Simulation summary

Task: estimate the SCAN+rVV10 result for LiAlS2 [P-3m1].
Answer: electron effective mass m* 0.43 m₀

Task: estimate the DFT (PBEsol) result for CaLiAuAl [Cmc21].
Answer: B0 47 GPa

Task: estimate the r2SCAN meta-GGA result for Ta2W2Nb [I4mm].
Answer: volume per atom 17.0 Å³ per atom

Q: What does r2SCAN meta-GGA give for ordered Ga0.25Al0.75As0.25Sb0.75 [P3m1]?
A: The volume per atom is 27.8 Å³ per atom.